First-principles data

With RPBE//r2SCAN+rVV10, we obtain for the reaction CoCl2(NH3)* + 2 H* (on O) → Co vacancy holding 2 H + CoCl2(NH3)(g) at a top Co atom (originally bonded to 5 O) on clean (100) surface of CoO (1.42 nm² cell) (remark: not checked against measurements; a structure isn't fully relaxed) an E_des of the etch product of 1.01 eV.

With r2SCAN, we obtain for an O atom (of a hydroxyl; neighbours Ga at 1.93 Å (which has 5 O), Ga at 1.93 Å (4 O); H at 0.970 Å; 0.97 Å from the defect) at interstitial H (charge +1; as a hydroxyl; nearest metals Ga at 2.5 Å, Ga at 2.5 Å, Zn at 2.9 Å, In at 3.0 Å and In at 4.0 Å) in amorphous indium gallium zinc oxide with an atomic ratio of In:Ga:Zn = 1:2:1 (remark: such values missed their lab check; a learned potential made the glass; includes a lasting rearrangement of the glass) an oxygen-17 quadrupolar coupling C_Q of 7.55 MHz and an asymmetry parameter of the nuclear quadrupole interaction of 0.79.

Calculations on adsorbed NH2 on Mo(110) with preadsorbed PF3 at 3.6 per nm² (1.12 nm² cell) with optB88-vdW//rev-vdW-DF2 (remark: the same calculation in rev-vdW-DF2 missed its lab check on clean surfaces) yield an energy of formation from NH3(g) and H2(g) of -1.43 eV and a ΔE_ads relative to the clean surface (positive = weaker adsorption) of -0.17 eV.

Calculations on the third intermediate in the aqueous cleavage of the Ge-O bond of Ge(OH)3-OGe(OH)3 (a cluster model of GeO2) by oxalic acid (3 further explicit waters, etchant at 1 mol/L, associative path; at this point: adduct) with B3LYP-D4/C-PCM yield an interatomic distance r(Ge-O) for the bond to the departing group of 1.817 angstrom.

Calculations on the NiAl(100) slab with one B atom substituted at the Ni site 4.3 Å below its Al-terminated surface with RPBE on rescaled rev-vdW-DF2 geometries (remark: the same calculation in rev-vdW-DF2 missed its lab check on pure metals; the clean slab may be magnetic) yield an energy to replace one nickel atom with boron, referred to gaseous BH3 less 3/2 H2 and to ferromagnetic solid nickel of 2.01 eV.

Calculations on a Ga atom (with a share of the trapped electrons; neighbours O at 1.86, 1.89 and 1.94 Å; nearest metal In at 2.69 Å; 1.48 Å from the defect) at an O vacancy with one H 3.2 Å away (charge -1; as H on metal; the missing O was bonded to 1 In, 1 Ga and 2 Zn; the metals nearest to the vacant site are Ga at 1.5 Å, In at 1.9 Å, Zn at 2.2 Å, In at 3.0 Å and In at 3.6 Å) in amorphous indium gallium zinc oxide with an atomic ratio of In:Ga:Zn = 2:1:2 with r2SCAN (remark: not checked against measurements; a learned potential made the glass; metals trap two of the electrons, and in HSE06 such forms are almost never as stable as charge +1; without the cell's charged background, about 0.2 eV higher per unit of positive charge; with the core hole its sign may differ) yield an initial-state ΔBE(Ga 1s) vs. the Ga mean in the defect-free film of 0.13 eV and a change in the atom's initial-state Ga 1s binding energy on introducing the defect of 0.01 eV.

With r2SCAN+rVV10, we obtain for initially bare Si(111), with adatoms and rest atoms (2×2), after adsorbing 3.9 HCl per nm² (1.53 nm² cell) (remark: a rebuilt layer, which a real surface needn't reach) a mean Bader charge of added Cl bonded to 1 Si of -0.77 e and a d(Cl-Si), mean for added Cl bonded to 1 Si of 2.079 angstrom.

Calculations on the V_O–Y_Hf complex in monoclinic HfO2 (on the O site with 3 Hf neighbours at a mean 2.08 Å, net spin 1 μB at charge 0 and 0 μB at charge -1) with HISS (remark: such values missed their lab check) yield an E_rel (q = 0, from the q = -1 geometry) of 1.02 eV, a Huang–Rhys factor for lattice relaxation after the charge-state change -1 → 0, evaluated in charge state 0 of 29, an accepting-mode phonon energy ħΩ for charge state 0, along the 0/-1 configuration coordinate of 29 meV, an E_rel (q = -1, from the q = 0 geometry) of 0.97 eV, a Huang–Rhys factor for lattice relaxation after the charge-state change 0 → -1, evaluated in charge state -1 of 28 and an accepting-mode phonon energy ħΩ for charge state -1, along the 0/-1 configuration coordinate of 28 meV.

With r2SCAN on HSE06 geometries, we obtain for the N_O–Li_Mg complex in rock-salt MgO (charge 0, spin 1, about C2v symmetry, nucleus: Mg with 5 O at 2.00 to 2.09 Å and 1 N at 2.25 Å, 2.25 Å from the atom with the most spin) (remark: the isotropic part lacks core polarization) a ²⁵Mg Fermi contact term a_iso of 0.69 MHz and an axial component b of the ²⁵Mg hyperfine tensor (A_∥ = A_iso + 2b) of -0.79 MHz.

Calculations on an O atom (neighbours Ga at 1.81 Å (which has 4 O), Ga at 1.83 Å (4 O), Zn at 2.04 Å (4 O); 2.28 Å from the defect) at an O vacancy (charge +2; the missing O was bonded to 1 Ga and 3 Zn; nearest metals Zn at 2.0 Å, Zn at 2.3 Å, Zn at 2.5 Å, Ga at 3.2 Å and Ga at 3.2 Å) in a-Ga-Zn-O (cation ratio Ga:Zn = 1:1) (1 eV broadening, energy scale calibrated to ZnO's measured peak) with LAK with a full core hole on r2SCAN geometries (remark: such values missed their lab check; a learned potential made the glass; includes a lasting rearrangement of the glass) yield an oxygen K-edge absorption peak energy (5th of 5 peaks) of 545.1 eV.

Calculations on Ca on As's site in monoclinic As2Se3 [P21/c] (on the 4e site with 3 Se neighbours at a mean 2.42 Å) with HSE06 yield a nearest-neighbor Ca-Se distance (charge state +3) of 2.91 angstrom, an off-center distance of the Ca dopant, charge state +3 of 1.49 angstrom, a nearest-neighbor Ca-Se distance (charge state +1) of 2.89 angstrom, an off-center distance of the Ca dopant, charge state +1 of 1.23 angstrom, a nearest-neighbor Ca-Se distance (charge state -1) of 2.84 angstrom and an off-center distance of the Ca dopant, charge state -1 of 0.65 angstrom.

With r2SCAN+rVV10, we obtain for Mn_5 on TiN(111):O, with O in all sites of the next N layer (unreacted with the surface) (remark: this method missed its lab check; an idealized termination) an energy of the non-flat (heaped or upright) geometry referenced to the flat-lying geometry of 0.17 eV.

With rev-vdW-DF2, we obtain for the reaction Hf(MeCp)(NH3)* → Hf(MeCp)* + NH3* on Hf/N-terminated HfN(100) (remark: this method puts whole depositions too far uphill) a ΔE_rxn (species adsorbed separately) of -0.24 eV.

Calculations on O-deficient site (V_O) with added N close to the a-Al2O3/a-InGaZnO4 interface (2.0 Å into the amorphous Al2O3 from interface 2) with HSE06 (remark: one site in one model; a lower structure may be missing; the passivant doesn't stay bonded at the defect; includes a wider rearrangement of the stack; an unsure charge correction; its depth differs with its charge; not checked against measurements) yield an energy required to remove the N atom to a free atom, with the Fermi level at midgap of amorphous InGaZnO4 of 1.86 eV.

Calculations on Co on Hf's site in HfZrO4 [Pc] (polar orthorhombic phase, Hf and Zr in alternate (001) planes, charge -1, spin 2, about C1 symmetry, nucleus: O with 1 Co at 2.01 Å, 1 Hf at 2.02 Å and 1 Zr at 2.13 Å, 2.01 Å from the atom with the most spin) with r2SCAN on HSE06 geometries yield a ¹⁷O NQCC of -2.05 MHz and a Voronoi spin population of the atom of 0.133 electrons.

Calculations on antipolar orthorhombic (Pbca) Hf0.5Zr0.5O2 with Sr on 3.12% of the cation sites and compensating vacancies on 1.56% of the O sites (clamped to the polar phase's (001) plane at -1% biaxial strain, in its own lowest orientation, one quasi-random Zr16Hf15SrO63 cell) with LDA (remark: not checked against measurements) yield a min(a_pc, b_pc, c_pc) of 4.953 angstrom, a middle pseudocubic lattice parameter of 5.069 angstrom and a long-axis lattice parameter of the pseudocubic cell of 5.155 angstrom.